Calculated properties

When IrAg₂Ni in I4/mmm, no. 139 is calculated with r2SCAN (remark: doubtful: the average over energy may be far from the value at the Fermi level itself, and can even change the other way), the density of states N(E) averaged over approximately EF ± 0.2 eV is 1.347 states/eV per atom.
We ran r2SCAN on Zr4Te5S in C2/m (-1.5% biaxial strain in the (010) plane) (remark: doubtful) and found that its density of states N(E) averaged over approximately EF ± 0.2 eV is 0.349 states/eV per atom.
When RhCu3Ag2 in Amm2 is calculated with PBEsol, the density of states N(E) averaged over approximately EF ± 0.2 eV is 0.381 states/eV per atom.
When SrIr₂Si₂ in I4/mmm, no. 139 (+1.5% uniaxial strain along [100]) is calculated with HSEsol, the density of states N(E) averaged over approximately EF ± 0.2 eV is 0.204 states/eV per atom.